First-principles data

According to r2SCAN, TiFeNi6 (P4/mmm) has a largest site-resolved magnetic moment of 3.30 Bohr magnetons, a μ0M of 0.69 T, a magnitude of the spin polarization at the Fermi level of 69 % and an energy advantage of parallel spin alignment over the best alternative arrangement of 109 meV per magnetic atom.

At the r2SCAN level, Mg2ZnS3 (Cc) shows a bulk modulus B of 65 GPa.

At the Boltzmann equation in r2SCAN, with S's mass set to 79 level, zinc-blende ZnS (temperature: 300, grain: 20, mass of: S, mass: 79.0) shows a mean phonon thermal conductivity κph for 20 nm grains at room temperature from the Boltzmann transport equation with r2SCAN force constants and an altered mass for one atomic species of 6.10 W/mK.

According to r2SCAN+rVV10, Cd3SbBr2Cl (Pm) has a formation energy from the elements of -0.70 eV per atom.

At the HSE06 level, AsPO5 (P212121) shows a calculated lowest direct bandgap of 4.57 eV.

According to a learned potential, harmonic, on a structure that the potential relaxed and DFT didn't, Er3CSe2 (Immm) has a frequency of the softest zone-centre optic mode with a machine-learning interatomic potential (negative when imaginary) of 27 1/cm, a maximum phonon frequency at Γ from a machine-learned interatomic potential (no NAC) of 456 1/cm, a lowest cell-doubling zone-boundary phonon frequency (MLIP, imaginary modes shown as negative) of -11 1/cm, a largest imaginary phonon frequency from a machine-learning potential (given as negative, 0 if none) of -21 1/cm and a highest phonon wavenumber calculated with a machine-learning force field of 476 1/cm.

At the r2SCAN level, Hf2AuSb3 (P-4m2) shows a formation energy from the elements of -0.47 eV per atom.

According to r2SCAN, ordered Sr0.5Ca0.5Si2 (P-3m1) has a calculated band gap of 0.00 eV.

According to r2SCAN, the (11-24) face of BaAl(BO3)F2 (P-62c) has a surface energy σ of 0.80 J/m^2.

At the r2SCAN level, the (100) surface of CaHg5In2 (I4/mmm) shows an electron work function of 3.82 eV.

At the r2SCAN+rVV10 level, YTaO4 (I41/amd) shows a net magnetization of 0.00 μB/atom.

According to r2SCAN+rVV10, Sr2AsCl (R-3m) has a formation energy from the elements of -1.99 eV per atom.

At the r2SCAN+rVV10 level, AuGaTeSe (Cc) shows a formation energy from the elements of -0.31 eV per atom.

According to HSE06, cubic BAs (F-43m) has a phonon thermal conductivity in the direction of highest conductivity at room temperature from HSE06 Boltzmann transport calculations of 1572.22 W/mK.

According to r2SCAN+rVV10, Ga4GeAs2Se (I-42m) has a max. principal κL (300 K, BTE, r2SCAN) of 17.53 W/mK.

At the r2SCAN level, NaMg2Al6VSi6O19(BO3)3(OH)3 (Cm) (remark: the magnetic order is undecided) shows a largest site-resolved magnetic moment of 1.42 Bohr magnetons, a μ0M of 0.04 T and an energy advantage of parallel spin alignment over the best alternative arrangement of 0.0 meV per magnetic atom.